NiSi(010) (clean surface, Pnma indexing, b = shortest axis), surface Si atom (bonded to 4 Ni and Si, and to C of the adsorbate; 0.1 Å above the adsorbate-free surface's top heavy atom; one of 2 alike) beside intact adsorbed thiophene, surface concentration Γ = 0.89 nm⁻² by r2SCAN ΔSCF on r2SCAN+rVV10 geometries (remark: its lab check passed, but had no case like this; the thin slab distorts; the surface is metastable, as it has a lower form) -> Si 2p3/2 BE (vs. EF, one-point calibration to experiment) 99.35 eV, binding energy offset of the silicon 2p3/2 photoemission peak from the substrate's own peak -0.21 eV, initial-state Si 2p3/2 chemical shift referenced to the substrate signal -0.31 eV, final-state term of ΔEB(Si 2p3/2) relative to the substrate peak 0.10 eV
Si(100)-(2×1), with one F on each dimer atom, Si atom (in Cl2HSi; bonded to H and 2 Cl, and to F of the surface) of reacted SiHCl3 (split into Cl2FHSi (with F from the slab, with no bond to the surface) and Cl (on Si)), coverage 0.85 per nm² by PBEsol ΔSCF on r2SCAN+rVV10 geometries (remark: its lab check passed, but had no case like this; other products may be lower) -> Si 2p3/2 XPS peak position on a binding-energy scale zeroed at the adsorbate-free surface's vacuum level and calibrated with one measured line 108.78 eV, binding energy offset of the silicon 2p3/2 photoemission peak from the substrate's own peak 3.15 eV
amorphous Si3N4 (NH2: 4.3 nm⁻², NH: 4.3 nm⁻²), surface Si atom (bonded to 3 N, and to F of the adsorbate; 1.8 Å below the adsorbate-free surface's top heavy atom; Si-N 1.73 to 1.76 Å, Si-adsorbate F 1.61 Å) beside reacted F2 (split into 2 × F (on Si)), surface concentration Γ = 0.86 nm⁻² by r2SCAN ΔSCF on r2SCAN+rVV10 geometries (remark: its lab check passed, but had no case like this; one small patch, and a learned potential made the glass; the surface is metastable, as it has a lower form; other products may be lower) -> Si 2p3/2 XPS peak position on a binding-energy scale zeroed at the adsorbate-free surface's vacuum level and calibrated with one measured line 105.90 eV, binding energy offset of the silicon 2p3/2 photoemission peak from the substrate's own peak 0.67 eV, initial-state Si 2p3/2 chemical shift referenced to the substrate signal 0.41 eV, final-state term of ΔEB(Si 2p3/2) relative to the substrate peak 0.26 eV
amorphous SiO2 surface at a coverage of 4.1 OH per nm², Si atom (in SiH2; bonded to 2 H, and to O and Si of the surface) of reacted SiH2 (inserted into a surface Si-O bond), surface concentration Γ = 0.69 nm⁻² by r2SCAN ΔSCF on r2SCAN+rVV10 geometries (remark: its lab check passed, but had no case like this; one small patch, and a learned potential made the glass; the surface is metastable, as it has a lower form; other products may be lower) -> Si 2p3/2 XPS peak position on a binding-energy scale zeroed at the adsorbate-free surface's vacuum level and calibrated with one measured line 107.07 eV, binding energy offset of the silicon 2p3/2 photoemission peak from the substrate's own peak -1.79 eV, initial-state Si 2p3/2 chemical shift referenced to the substrate signal -1.33 eV, final-state term of ΔEB(Si 2p3/2) relative to the substrate peak -0.46 eV
bare C54-TiSi2(001), surface Si atom (bonded to 3 Si and 3 Ti, and to O and Ru of the adsorbate; 0.3 Å below the adsorbate-free surface's top heavy atom) beside reacted RuO4 (split into O3Ru (on Si and Ti) and O (on Si and Ti)), coverage 0.64 per nm² by PBEsol ΔSCF on r2SCAN+rVV10 geometries (remark: its lab check passed, but had no case like this; the thin slab distorts; the surface is metastable, as it has a lower form; other products may be lower) -> Si 2p3/2 BE (vs. EF, one-point calibration to experiment) 100.05 eV, binding energy offset of the silicon 2p3/2 photoemission peak from the substrate's own peak 0.90 eV
clean Rh(111) surface, Si atom (in H3NSi3; bonded to H and N, and to 3 Rh of the surface; one of 3 alike) of reacted trisilylamine (split into H3NSi3 (on Rh) and 6 × H (on Rh)), surface concentration Γ = 1.01 nm⁻² by r2SCAN ΔSCF on r2SCAN+rVV10 geometries (remark: its lab check passed, but had no case like this; other products may be lower) -> Si 2p3/2 BE (vs. EF, one-point calibration to experiment) 99.63 eV
clean Ru(0001) surface, Si atom (in C6H18N3Si; bonded to 3 N, and to Ru of the surface) of reacted SiH(NMe2)3 (split into C6H18N3Si (on Ru) and H (on Ru)), surface concentration Γ = 0.99 nm⁻² by r2SCAN ΔSCF on r2SCAN+rVV10 geometries (remark: its lab check passed, but had no case like this; other products may be lower) -> Si 2p3/2 BE (vs. EF, one-point calibration to experiment) 100.70 eV
(111)-oriented CoSi2 with a bare surface ending in the atomic planes Si, Co, Si, Si atom (bonded to 3 C and N) of intact adsorbed SiMe3(NMe2), surface concentration Γ = 0.91 nm⁻² by PBEsol ΔSCF on r2SCAN+rVV10 geometries (remark: its lab check passed, but had no case like this; the hole is probably overscreened in this small cell) -> Si 2p3/2 BE (vs. EF, one-point calibration to experiment) 101.20 eV, binding energy offset of the silicon 2p3/2 photoemission peak from the substrate's own peak 1.62 eV
gaseous silicon difluoride (SiF2), Si atom (bonded to 2 F), single molecule in vacuum by HSE06 ΔSCF on r2SCAN+rVV10 geometries -> Si 2p3/2 binding energy (referenced to the vacuum level, calibrated to one measured line) 110.35 eV, XPS chemical shift of Si 2p3/2 vs. Si bonded to 4 H in SiH4(g) 3.25 eV
gaseous fluorotrimethylsilane (SiMe3F), Si atom (bonded to F and 3 C), single molecule in vacuum by HSE06 ΔSCF on r2SCAN+rVV10 geometries -> Si 2p3/2 binding energy (referenced to the vacuum level, calibrated to one measured line) 107.09 eV, XPS chemical shift of Si 2p3/2 vs. Si bonded to 4 H in SiH4(g) -0.01 eV
pristine (0001) facet of α-phase Al2O3, Si atom (in H5Si2; bonded to 2 H and Si, and to O of the surface) of reacted Si2H6 (split into H5Si2 (on O) and H (on Al)), surface concentration Γ = 0.73 nm⁻² by r2SCAN ΔSCF on r2SCAN+rVV10 geometries (remark: its lab check passed, but had no case like this; other products may be lower) -> Si 2p3/2 XPS peak position on a binding-energy scale zeroed at the adsorbate-free surface's vacuum level and calibrated with one measured line 106.97 eV
O-covered Ir(111) (0.25 ML, fcc sites, 2×2), Si atom (in H4NSi3; bonded to 2 H and N, and to 2 Ir of the surface) of reacted trisilylamine (split into H4NSi3 (on Ir and O) and 5 × H (on Ir)), surface concentration Γ = 0.98 nm⁻² by PBEsol ΔSCF on r2SCAN+rVV10 geometries (remark: its lab check passed, but had no case like this; other products may be lower) -> Si 2p3/2 BE (vs. EF, one-point calibration to experiment) 100.07 eV
pristine MgO (100) facet, Si atom (bonded to 3 Cl and Si) of intact adsorbed Si2Cl6, surface concentration Γ = 0.71 nm⁻² by HSE06 ΔSCF on r2SCAN+rVV10 geometries (remark: its lab check passed, but had no case like this; a bond of the surface opens) -> Si 2p3/2 XPS peak position on a binding-energy scale zeroed at the adsorbate-free surface's vacuum level and calibrated with one measured line 107.23 eV
Si0.5Ge0.5(100)-(2×1), with one H on each dimer atom, surface Si atom (bonded to Si and 2 Ge, and to C of the adsorbate; level with the adsorbate-free surface's top heavy atom) beside reacted C2H4 (turned into C2H5 (with H from the slab, on Si)), coverage 0.82 per nm² by HSE06 ΔSCF on r2SCAN+rVV10 geometries (remark: one random arrangement of the alloy; other products may be lower) -> Si 2p3/2 XPS peak position on a binding-energy scale zeroed at the adsorbate-free surface's vacuum level and calibrated with one measured line 104.17 eV, binding energy offset of the silicon 2p3/2 photoemission peak from the substrate's own peak 0.17 eV